[transition-state theory on ωB97M-V//r²SCAN+rVV10] OH-terminated amorphous HfO₂ (6.7 OH nm⁻²), reaction C8H11O2Si* + H* → C6H6 + C2H6O2Si* at a full inhibitor layer of trimethoxy(phenyl)silane (bound by SiPh(OMe)3 + H* → SiC8H11O2* + CH4O; 2.5 per nm²), lateral cell area: 1.19 nm² (remark: r2SCAN+rVV10 missed its lab check on layers' densities and losses; one patch of a glass that a learned potential made; other bonds change too; with estimated vibrations): log10 of the forward reaction rate constant in s⁻¹, T = 250 °C = -4.0
[transition-state theory on rev-vdW-DF2//r²SCAN+rVV10] Cu(110) (clean surface), MoO2Cl2 adsorbed on a full inhibitor layer of butanethiol (bound by BuSH → C4H9S* + ½ H2; 5.6 per nm²), 1.08 nm² periodic slab, gas held at 10 Pa (remark: not checked against measurements; with estimated vibrations): common logarithm of the fraction of sites occupied by the intact molecule at equilibrium at 400 °C, disregarding reactions = -10.5
[transition-state theory on rev-vdW-DF2//r²SCAN+rVV10] TiN (100), bare, bis(ethylcyclopentadienyl)ruthenium adsorbed on a full inhibitor layer of 1-octanethiol (bound by OctSH → C8H17S* + ½ H2; 5.6 per nm²), 1.78 nm² periodic slab, gas held at 10 Pa (remark: not checked against measurements; its electronic state is in doubt; with estimated vibrations): common logarithm of the fraction of sites occupied by the intact molecule at equilibrium at 250 °C, disregarding reactions = -11.1
[transition-state theory on rev-vdW-DF2//r²SCAN+rVV10] W(110) (clean surface), reaction TaCl5 → TaCl4* + Cl* at a full inhibitor layer of aniline (bound by aniline → C6H6N* + ½ H2; 2.7 per nm²), less one molecule per cell,, 1.48 nm² periodic slab, gas held at 10 Pa (remark: not checked against measurements; the product can fall back, so it assumes a further step that takes 1 s; with estimated vibrations): log10 of the net rate per site in s⁻¹ at 250 °C, for this reaction in the absence of competing ones = -5.3, log10 of the net rate per site in s⁻¹ at 400 °C, for this reaction in the absence of competing ones = -4.1, log10 of the net rate per site in s⁻¹ at 550 °C, for this reaction in the absence of competing ones = -3.4